1. HZO (space group Pc), (V_O + Ga_Hf) complex, O site, 2 Hf + 1 Zr neighbours at a mean 2.11 Å, net moment 1 μB at charge -2 and 0 μB at charge -3: HISS (remark: it has rearranged away from the named sites) generalised configuration coordinate offset ΔQ between the -2 and -3 charge states 3.30 amu^½ Å, largest atomic displacement between the -2 and -3 charge states 0.28 Å
2. wurtzite AlN (space group P63mc), Au on Al's site, net spin 1 μB at charge -1 and 0 μB at charge -2: DFT (r2SCAN) generalised configuration coordinate offset ΔQ between the -1 and -2 charge states 3.30 amu^½ Å, largest atomic displacement between the -1 and -2 charge states 0.25 Å
3. β-Si3N4 (space group P63/m), Ge on Si's site next to Ge on Si's site, net spin 0 μB at charge 0 and 1 μB at charge -1: DD-r2SCAN (remark: one charge is never the lowest (negative U); the pair isn't bound at some charges) generalised configuration coordinate offset ΔQ between the 0 and -1 charge states 2.71 amu^½ Å, largest atomic displacement between the 0 and -1 charge states 0.25 Å
4. 4H-silicon carbide, (H_i + Ti_Si) complex, quasi-cubic Si site, spin moment 0 μB in charge state +1 and 1 μB in charge state 0: hybrid DFT (HSE06) (remark: one charge is never the lowest (negative U)) generalised configuration coordinate offset ΔQ between the +1 and 0 charge states 3.01 amu^½ Å, largest atomic displacement between the +1 and 0 charge states 0.56 Å
5. diamond cubic Si (space group Fd-3m), Ga on Si's site next to In on Si's site, net spin 0 μB at charge 0 and 1 μB at charge -1: DFT (r2SCAN) generalised configuration coordinate offset ΔQ between the 0 and -1 charge states 1.87 amu^½ Å, largest atomic displacement between the 0 and -1 charge states 0.12 Å
6. C (space group Fd-3m), O on C's site, net spin 0 μB at charge 0 and 1 μB at charge -1: DD-r2SCAN (remark: the spin is unsure; may be a broken-symmetry spin state) generalised configuration coordinate offset ΔQ between the 0 and -1 charge states 0.64 amu^½ Å, largest atomic displacement between the 0 and -1 charge states 0.14 Å